Compound	Space group	Theory	Remark	net spin moment [μB/atom]
magnesium cobalt sulfide MgCoS2	P2_1/c	r2SCAN+rVV10	-	0.00
strontium zirconium oxide Sr3ZrO5	P2_1	r²SCAN	-	0.00
AlBO2	Pmmn	HSE	-	0.00
Sr2MoOS3	P-1	r²SCAN	-	0.00
zirconium germanide Zr2Ge3	C2/c	r²SCAN	-	0.00
palladium carbide Pd2C	R-3m	r²SCAN	-	0.00
lanthanum magnesium nickel nitride LaMgNiN3	P4mm	r²SCAN	the magnetic order is undecided	0.17
scandium silver antimonide ScAg3Sb2	P4/nmm	r2SCAN+rVV10	-	0.00
Ge2SiP4	Pbam	r2SCAN+rVV10	-	0.00
copper aluminum oxide Cu3AlO6	R3	r²SCAN	the magnetic order is undecided	0.20
lutetium zinc nitride Lu3ZnN	Pm-3m	r²SCAN	-	0.00
calcium nickel molybdenum oxide Ca2NiMoO6	P2_1/c	r2SCAN+U	-	0.00
Y3BiO6	Ia-3	r2SCAN+rVV10	-	0.00
BeAl2Ge2As4	Pc	r2SCAN+rVV10	-	0.00
SrPtAs2O5	Pnma	r2SCAN+rVV10	-	0.00
Mn2Co3Ga	R-3m	r²SCAN	-	2.15